First-principles data

Formula	Symmetry	Case	Functional	Remark	c-axis κ_lat at 300 K [W m-1 K-1]
tetragonal scandium tantalate	I-4m2	-2.25% uniaxial strain along [001]	r²SCAN	doubtful: two programs disagree under PBEsol	4.756